The etch step F2(g) → F (on 1 O and 1 Zr) + F (on 1 Zr), with the surface's Zr-O parted (F2 breaking its F-F bond) on pristine (-111) facet of monoclinic-phase ZrO$_{2}$ (simulation cell of 1.33 nm²) was studied in RPBE//r2SCAN+rVV10 (remark: not checked against measurements), where its reaction energy (from the separated reactants to the product) equals -1.76 eV. Within rev-vdW-DF2, the band of the Zn-O stretch of OH bonded to Zn (mixed with the Zn-O stretch of O bonded to Si and Zn; one mode per cell) at the reacting site before the step Zn-O-H* + HfCl4 → Zn-O-HfCl3* + HCl (earlier: ZnMe2 binds at O-H and loses Me as CH4, then H2O replaces the grafted group's Me with OH, releasing CH4) on α-cristobalite SiO2(101) with 4.9 single silanols per nm² (1.6 nm² cell) is found to have a mean length of the stretching bonds of 1.813 Å. Al(CH$_{3}$) on Ir(100) (in-plane cell area 1.19 nm²) was studied in rev-vdW-DF2 (remark: lies above a mixture of thinner and denser layers in rev-vdW-DF2), where its work function (3.4 per nm²) equals 5.21 eV, its mean Bader charge per adsorbate (3.4 per nm²) equals 1.36 e, its work function (5.0 per nm²) equals 5.13 eV and its mean Bader charge per adsorbate (5.0 per nm²) equals 1.36 e. the reaction Ru(PhEt)(chd)* → Ru(PhEt)* + chd* on Ru(0001) precovered with 3.8 NH per nm² (1.59 nm² cell, PhEt: ethylbenzene, chd: 1,3-cyclohexadiene) was studied in harmonic transition-state theory on RPBE//rev-vdW-DF2 (remark: the path may rise further; only an estimate, as no saddle converged; may be too fast, as any rise to the separated fragments isn't counted; the reactant is unbound in this method, so this means little), where its log10 of the forward rate constant in s⁻¹ (200 °C) equals -4.9, its log10 of the forward rate constant in s⁻¹ (300 °C) equals -2.0 and its log10 of the forward rate constant in s⁻¹ (400 °C) equals 0.0. Within HSE06 on r2SCAN+rVV10 geometries, Sc-substituted BaZrO$_{3}$ perovskite (2 Sc replacing Zr, 1 O vacancy, 8-f.u. cell) (lowest-energy config. found, stress = 0, SG P4/mmm) (remark: not checked against measurements; its symmetry isn't settled) is found to have a calculated band gap of 4.27 eV. Within r2SCAN+rVV10//rev-vdW-DF2, the sublimation Mn2(C4H14NSi2)4(s) → Mn2(C4H14NSi2)4(g) (C4H14NSi2 has SMILES C[SiH](C)[N-][SiH](C)C) (molecular solid, P-1, 1 f.u. per primitive cell) (remark: the same calculation in rev-vdW-DF2 missed its lab check on differences between like compounds; the crystal's bond lengths may be wrong, to judge by measurements) is found to have a sublimation enthalpy at 298 K of 165.9 kJ/mol. diffusion of the pair of substitutional S and a vacancy on Ni sites along the Σ9 (221)[1-10] symmetric tilt grain boundary in CsCl-type NiAl was studied in RPBE (remark: not checked against measurements; a path might leave an antisite behind; a lower path may exist), where its migration barrier (along [1-10]) equals 1.82 eV, its migration barrier (along [11-4]) equals 2.27 eV, its migration barrier in the easiest direction minus the bulk's equals -0.66 eV and its migration barrier in the easiest direction minus the bulk's, plus the segregation energy equals -1.86 eV. Within PBEsol ΔSCF on r2SCAN+rVV10 geometries, a Si atom (bonded to 4 Cl, and to F of the surface) of intact adsorbed SiCl4 on AlN(0001), with three F for every four top Al atoms (coverage 1.00 per nm²) (remark: not checked against measurements; the slab has an unscreened polarization field; at best metastable, as a reacted form is lower; a bond of the surface opens) is found to have a core-level Si 2p3/2 binding-energy shift (relative to Si bonded to 4 Cl in gaseous SiCl4) of 0.80 eV. The $\mathrm{F_{O}}$–$\mathrm{Y_{Hf}}$ complex in hafnium orthosilicate in #141 (charge -1, spin 1/2, about Cs symmetry, nucleus: O with 1 Si at 1.63 Å and 2 Hf at 2.10 to 2.16 Å, 1.63 Å from the atom with the most spin) was studied in r2SCAN on HSE06 geometries (remark: this charge is never the stable one), where its quadrupole coupling eQVzz/h of ¹⁷O equals -2.40 MHz and its net spin on the atom (in its Voronoi cell) equals 0.071 electrons. Within r2SCAN+rVV10, one NO molecule in vitreous TiSi$_{2}$O$_{6}$ (at one cell's bottleneck, in a ring of 3 Ti, 3 Si and 6 O atoms, centred 2.16 Å from the nearest atom of the undisturbed glass, closest contact N to O 2.32 Å) (remark: a learned potential made the glass; the search can miss sites where the gas takes an electron or reacts) is found to have a length of the hop over the barrier of 6.7 Å, a largest net move of an atom of the glass in the hop over the barrier of 0.1 Å, a barrier of that single hop from its shallower side (at coarser settings) of 0.83 eV and a barrier of that single hop from its deeper side (at coarser settings) of 1.05 eV. A free-standing 1.12 nm thick (110) film of W in Im-3m (5 atomic layers, with 7 N atoms/nm² adsorbed in an ordered layer on the top face, 300 K, current along [001]) was studied in PBEsol + non-self-consistent spin-orbit coupling on rescaled r2SCAN geometries (remark: not checked against measurements), where its ballistic conductance per width (Fermi level shifted by -0.2 eV) equals 11.8 G₀/nm, its ballistic conductance per width (Fermi level shifted by -0.1 eV) equals 11.6 G₀/nm, its ballistic conductance per width (Fermi level shifted by +0.1 eV) equals 10.9 G₀/nm and its ballistic conductance per width (Fermi level shifted by +0.2 eV) equals 10.5 G₀/nm. Within B2GP-PLYP-D3(BJ)//ωB97X-D3(BJ), the gas-phase dissociative ionization e⁻ + Ge(NH2)(dmamp) → Ge(NH2)⁺ + dmamp + 2 e⁻ (dmamp: 1-dimethylamino-2-methyl-2-propoxo) (remark: not checked against measurements) is found to have a thermochemical threshold energy at 0 K of 11.14 eV. Within r2SCAN+rVV10//rev-vdW-DF2, the reaction AlH(CH3)2* → Al(CH3)2* + H* on Al-terminated γ-TiAl(110) precovered with 3.7 CH3CH(CH3)O per nm² (in-plane cell area 1.37 nm²) (remark: the same calculation in rev-vdW-DF2 missed its lab check on clean surfaces' barriers; the layer rearranges into a higher form than its reference, and a lower one may exist; the search may have missed a lower arrangement of the layer; the barrier may be far too high, as the top wasn't joined to the reactant; any barrier to entering the layer is left out; no saddle, as the path falls straight to the products; the slab's lower magnetic state isn't used; further bonds break past the saddle) is found to have an energy of the proposed path's top relative to the gas-phase reactant of -1.14 eV. The point defect $\mathrm{Si_{Sb}}$ in Al$_{4}$Sb$_{3}$As in #215 (alloy with an ordered atomic arrangement) was studied in HSE06 hybrid DFT, where its distance from the Si atom to its nearest neighbour, Al (charge 0) equals 2.46 Å and its displacement of the Si atom from the lattice site (charge 0) equals 0.04 Å. The 11 O atoms (those within 4 Å of the defect) at an O vacancy (charge +2; the missing O was bonded to 2 In and 2 Zn; nearest metals In at 2.2 Å, Zn at 2.2 Å, In at 2.4 Å, Zn at 2.5 Å and Zn at 3.2 Å) in amorphous ternary oxide containing indium and zinc in a mole ratio of 1 to 5 was studied in r2SCAN meta-GGA (remark: not checked against measurements; a learned potential made the glass; the structure isn't a minimum in HSE06; without the cell's charged background, about 0.2 eV higher per unit of positive charge), where its mean initial-state O 1s binding-energy shift (relative to the same atoms without the defect) equals 0.31 eV. Within PBEsol on r2SCAN geometries, Ti-site vanadium in Ti$_{2}$AlN in #194 (remark: not checked against measurements) is found to have a solution energy (against bulk V and bulk Ti) of 0.81 eV.